Computed values

With PBEsol, we obtain for Si: silicon with 4 C added, structure becced an E_rel (start = 0) of 1.05 eV.